First-principles data

Mn-Co-Ni compound Mn4Co3Ni [P4/mmm] by PBEsol -> formation energy 0.04 eV per atom
MnCr2GeSe6 [R3], neutral Cr interstitial, 30-atom cell, from the pure elements by optPBE-vdW (remark: doubtful: it includes the strain energy of another functional's geometry) -> formation energy -0.14 eV
MgRh2 [Fd-3m] by PBEsol -> density of states within about 0.4 eV of the Fermi level 1.071 states/eV per atom, shear modulus (Hill average) 65.33 GPa, Young's modulus (Hill average) 173.6 GPa, elastic constant C11 228.9 GPa, elastic constant C12 138.5 GPa, elastic constant C44 83.64 GPa
lanthanum palladium silicide LaPdSi [P63/mmc] by PBEsol -> elastic constant C33 115.2 GPa, elastic constant C44 29.59 GPa, Poisson's ratio (Hill average) 0.363, longitudinal speed of sound in a polycrystal 4.471 km/s, transverse speed of sound in a polycrystal 2.072 km/s, elastic Debye temperature 248.8 K
potassium gold chloride K5AuCl4 [C2/m], (110) facet, 12.6 Å film by HSE12s+SOC (remark: doubtful: it includes the strain energy of another functional's geometry) -> surface energy 0.29 J/m²
Hf2SSe3, Te_Se defect (site 1 of 3) in a sheet, 1 in 18 by r2SCAN -> lattice constant a 3.751 Å, lattice constant b 6.493 Å, height between the outermost atoms 3.483 Å, mean distance from the doped site to its 3 nearest neighbours 2.896 Å, change in area per atom 0.462 %
rhodium nickel boride Rh3NiB2 [C2/m], (100) facet, 16.4 Å film by PBEsol -> theoretical band gap 0.00 eV
Mn-Fe-Co-Ni compound Mn6Fe3Co2Ni [Cm] by MEAM (force field) -> shear modulus (Hill average) 49.48 GPa, Young's modulus (Hill average) 134.9 GPa, highest zone-centre vibration of the computed cell 260.6 cm⁻¹, energy of mixing from Mn2FeNi and Mn2FeCo in the Cm structure 0.001 meV/atom, Poisson's ratio (Hill average) 0.363, longitudinal speed of sound in a polycrystal 5.394 km/s
RbInPo [Cmcm], (110) facet, 8.9 Å film by PBEsol -> surface energy 0.34 J/m²
Ag-Al compound Ag2Al [C2/m], (100) facet, 19.8 Å film by r2SCAN -> mean distance to the nearest neighbour 2.748 Å, distance between the film's outermost nuclei 18.91 Å, shortest distance between two atoms 2.653 Å
yttrium silver tin selenide Y3Ag3SnSe8 [R-3m], V_Y^{0} defect, 30-atom cell by PBEsol -> density of states within about 0.4 eV of the Fermi level 0.438 states/eV per atom
γ-CuI [F-43m], (110) surface, 10.5 Å film by PET-MAD-S 1.6 (machine-learned potential) -> surface energy 0.16 J/m²
Sr2MoAlO6 [Fm-3m], neutral O interstitial, 40-atom cell by r2SCAN -> density of states within about 0.4 eV of the Fermi level 0.191 states/eV per atom, spin polarisation near the Fermi level 75.23 %, net spin moment of the cell 2 μB, largest spin moment on one atom 0.526 μB
Ta3NbO10 [P1], neutral Ta vacancy (site 1 of 3), 28-atom cell by optB86b-vdW -> net spin moment of the cell 1 μB, largest spin moment on one atom 0.381 μB
TaMoSe3Te [Pmm2], Mo_Ta^{0} defect (next to 6 Se), 24-atom cell, from the pure elements by r2SCAN (remark: doubtful: it includes the strain energy of another functional's geometry) -> formation energy 0.58 eV
Li-Ti-Pt-Al compound LiTiPtAl [P4/nmm] by PET-OMAD-S (machine-learned potential) -> volume 14.8 Å³ per atom